Computed values

Ca4ZnSe5 (space group R-3m) | PBEsol | calculated band-gap energy 1.8 eV
ScGa4AlAs6 (space group P3m1) | r2SCAN | ΔEf -0.6 eV/atom